First-principles data

formula; symmetry; functional; result
ordered LaHf0.5Zr0.5P2; P2/m; r2SCAN meta-GGA; "mean net atomic charge of La from Bader analysis 1.57 e; mean net atomic charge of Hf from Bader analysis 1.89 e; mean net atomic charge of Zr from Bader analysis 1.83 e; mean net atomic charge of P from Bader analysis -1.71 e"
Fr4AmO5; C2; r2SCAN meta-GGA; "mean net atomic charge of Fr from Bader analysis 0.84 e; mean net atomic charge of Am from Bader analysis 2.38 e; mean net atomic charge of O from Bader analysis -1.15 e"
Y2ScCu4Ge2Si2; Immm; r2SCAN meta-GGA; "mean net atomic charge of Y from Bader analysis 1.66 e; mean net atomic charge of Sc from Bader analysis 1.57 e; mean net atomic charge of Cu from Bader analysis -0.30 e; mean net atomic charge of Ge from Bader analysis -1.19 e; mean net atomic charge of Si from Bader analysis -0.64 e"
NbCoPd; Cmcm; r2SCAN meta-GGA; "mean net atomic charge of Nb from Bader analysis 1.13 e; mean net atomic charge of Co from Bader analysis -0.57 e; mean net atomic charge of Pd from Bader analysis -0.56 e"
B2La3N3Rh2; I4/mmm; r2SCAN meta-GGA; "mean net atomic charge of La from Bader analysis 1.76 e; mean net atomic charge of Rh from Bader analysis -0.51 e; mean net atomic charge of B from Bader analysis 0.79 e; mean net atomic charge of N from Bader analysis -1.95 e"
BaP2Pd; Amm2; r2SCAN+rVV10; "mean net atomic charge of Ba from Bader analysis 1.36 e; mean net atomic charge of Pd from Bader analysis -0.19 e; mean net atomic charge of P from Bader analysis -0.59 e"
SrPd3CuB; P6/mmm; r2SCAN meta-GGA; "mean net atomic charge of Sr from Bader analysis 1.39 e; mean net atomic charge of Pd from Bader analysis -0.47 e; mean net atomic charge of Cu from Bader analysis -0.08 e; mean net atomic charge of B from Bader analysis 0.08 e"
Cu2YZn5; Immm; r2SCAN meta-GGA; "mean net atomic charge of Y from Bader analysis 1.71 e; mean net atomic charge of Cu from Bader analysis -0.63 e; mean net atomic charge of Zn from Bader analysis -0.09 e"
BiCd2CsKSb; P3m1; r2SCAN+rVV10; "mean net atomic charge of Cs from Bader analysis 0.72 e; mean net atomic charge of K from Bader analysis 0.77 e; mean net atomic charge of Cd from Bader analysis 0.13 e; mean net atomic charge of Bi from Bader analysis -0.82 e; mean net atomic charge of Sb from Bader analysis -0.92 e"
Ge2NpO8Rb3; C2/m; r2SCAN+U; "mean net atomic charge of Rb from Bader analysis 0.87 e; mean net atomic charge of Np from Bader analysis 2.81 e; mean net atomic charge of Ge from Bader analysis 2.41 e; mean net atomic charge of O from Bader analysis -1.28 e"
Ca10FGe6; I-42m; r2SCAN meta-GGA; "mean net atomic charge of Ca from Bader analysis 1.35 e; mean net atomic charge of Ge from Bader analysis -2.09 e; mean net atomic charge of F from Bader analysis -0.92 e"
CaPdZn2; Cmcm; r2SCAN meta-GGA; "mean net atomic charge of Ca from Bader analysis 1.38 e; mean net atomic charge of Pd from Bader analysis -1.07 e; mean net atomic charge of Zn from Bader analysis -0.15 e"
Ca3CoO6; C2; r2SCAN+U; "mean net atomic charge of Ca from Bader analysis 1.59 e; mean net atomic charge of Co from Bader analysis 1.74 e; mean net atomic charge of O from Bader analysis -1.08 e"
La6Rh3C; P21/c; r2SCAN meta-GGA; "mean net atomic charge of La from Bader analysis 1.24 e; mean net atomic charge of Rh from Bader analysis -1.82 e; mean net atomic charge of C from Bader analysis -1.97 e"
C6H18Si2Te; C2/c; r2SCAN+rVV10; "mean net atomic charge of Si from Bader analysis 2.63 e; mean net atomic charge of C from Bader analysis -0.81 e; mean net atomic charge of H from Bader analysis 0.03 e; mean net atomic charge of Te from Bader analysis -0.94 e"
MoO(SO4); P-1; r2SCAN+U; "mean net atomic charge of Mo from Bader analysis 2.43 e; mean net atomic charge of S from Bader analysis 4.13 e; mean net atomic charge of O from Bader analysis -1.31 e"
F6K2Sb; P4_2/mnm; r2SCAN meta-GGA; "mean net atomic charge of K from Bader analysis 0.91 e; mean net atomic charge of Sb from Bader analysis 2.79 e; mean net atomic charge of F from Bader analysis -0.77 e"
Ca3Ge2In3Pt; P-62m; r2SCAN meta-GGA; "mean net atomic charge of Ca from Bader analysis 1.37 e; mean net atomic charge of Pt from Bader analysis -1.63 e; mean net atomic charge of In from Bader analysis 0.13 e; mean net atomic charge of Ge from Bader analysis -1.43 e"
MnO5Se; C2/c; r2SCAN+U; "mean net atomic charge of Mn from Bader analysis 2.06 e; mean net atomic charge of Se from Bader analysis 2.97 e; mean net atomic charge of O from Bader analysis -1.01 e"
AgSSe2Y4; P2/m; r2SCAN meta-GGA; "mean net atomic charge of Ag from Bader analysis -1.96 e; mean net atomic charge of Y from Bader analysis 1.71 e; mean net atomic charge of Se from Bader analysis -1.60 e; mean net atomic charge of S from Bader analysis -1.69 e"
Sc2Sn4Ti3; P2_1/c; r2SCAN meta-GGA; "mean net atomic charge of Sc from Bader analysis 1.47 e; mean net atomic charge of Ti from Bader analysis 1.11 e; mean net atomic charge of Sn from Bader analysis -1.56 e"
Al8CrGa2; C2/m; r2SCAN meta-GGA; "mean net atomic charge of Cr from Bader analysis -0.13 e; mean net atomic charge of Ga from Bader analysis -0.79 e; mean net atomic charge of Al from Bader analysis 0.21 e"
H3IrLu; Cmcm; r2SCAN meta-GGA; "mean net atomic charge of Lu from Bader analysis 1.90 e; mean net atomic charge of Ir from Bader analysis -0.78 e; mean net atomic charge of H from Bader analysis -0.37 e"
La2LiPt4Si3; P-4m2; r2SCAN meta-GGA; "mean net atomic charge of Li from Bader analysis 0.84 e; mean net atomic charge of La from Bader analysis 1.64 e; mean net atomic charge of Pt from Bader analysis -1.51 e; mean net atomic charge of Si from Bader analysis 0.63 e"